Computed values

Within SCAN+rVV10, Al4BSb5 (space group R3m) is found to have a formation energy per atom of 0.04 eV atom⁻¹.